First-principles data

With SevenNet-l3i5 (machine-learned potential), we obtain for NiVAs [F-43m] (lattice parameters set to VNiSb values) a shear modulus (Hill average) of 24.59 GPa, a Young's modulus (Hill average) of 67.99 GPa, an elastic constant C11 of 140.5 GPa, an elastic constant C12 of 74.46 GPa, an elastic constant C44 of 20.15 GPa and a Poisson's ratio (Hill average) of 0.383.

With PBE+D3(BJ), we obtain for zinc-blende GaP [F-43m] a calculated smallest direct gap of 1.852 eV. Measurements on it find a smallest direct gap of 2.78 eV (zincblende, 300 K, at zone centre).